Simulation summary

* Ti$_{3}$MgLa$_{2}$Ba$_{2}$O$_{12}$ (R-3m, #166): DD-RSH-CAM with spin-orbit coupling offset of the lowest direct gap above the band gap calculated with DD-RSH-CAM 0.00 eV
* AlN: DD-RSH-CAM offset of the lowest direct gap above the band gap calculated with DD-RSH-CAM 0.00 eV
* HgAg$_{2}$SiTe$_{2}$S$_{2}$ (C2, #5): DD-RSH-CAM with spin-orbit coupling offset of the lowest direct gap above the band gap calculated with DD-RSH-CAM 0.02 eV
* Cd2TeO5 (C2/c): DD-RSH-CAM with spin-orbit coupling offset of the lowest direct gap above the band gap calculated with DD-RSH-CAM 0.00 eV
* Na3Sr2TaO6 (Fddd): DD-RSH-CAM with spin-orbit coupling offset of the lowest direct gap above the band gap calculated with DD-RSH-CAM 0.06 eV
* pseudobrookite-type TiSc$_{2}$O$_{5}$: DD-RSH-CAM offset of the lowest direct gap above the band gap calculated with DD-RSH-CAM 0.07 eV
* La2Zr2O7 (Fd-3m): DD-RSH-CAM with spin-orbit coupling offset of the lowest direct gap above the band gap calculated with DD-RSH-CAM 0.01 eV
* wurtzite-derived Zn$_{2}$PN$_{3}$: DD-RSH-CAM with spin-orbit coupling offset of the lowest direct gap above the band gap calculated with DD-RSH-CAM 0.90 eV
* Zn$_{2}$CaSe$_{3}$ (Cc, #9): DD-RSH-CAM with spin-orbit coupling offset of the lowest direct gap above the band gap calculated with DD-RSH-CAM 0.00 eV
* beta-HfF$_{4}$: DD-RSH-CAM with spin-orbit coupling offset of the lowest direct gap above the band gap calculated with DD-RSH-CAM 0.08 eV
* CsCd4As3 (P4/mmm): DD-RSH-CAM with spin-orbit coupling offset of the lowest direct gap above the band gap calculated with DD-RSH-CAM 0.00 eV
* BaCdPF (P4/nmm): DD-RSH-CAM with spin-orbit coupling offset of the lowest direct gap above the band gap calculated with DD-RSH-CAM 0.00 eV
* SnGa$_{4}$O$_{8}$ (C2/m, #12): DD-RSH-CAM with spin-orbit coupling offset of the lowest direct gap above the band gap calculated with DD-RSH-CAM 0.05 eV
* Ba2Zr7O16 (R-3): DD-RSH-CAM with spin-orbit coupling offset of the lowest direct gap above the band gap calculated with DD-RSH-CAM 0.24 eV
* TiC$_{2}$O$_{6}$ (Pa-3, #205): DD-RSH-CAM offset of the lowest direct gap above the band gap calculated with DD-RSH-CAM 0.00 eV
* Ga$_{2}$CaP$_{2}$ (P6$_{3}$/mmc, #194): DD-RSH-CAM with spin-orbit coupling offset of the lowest direct gap above the band gap calculated with DD-RSH-CAM 0.84 eV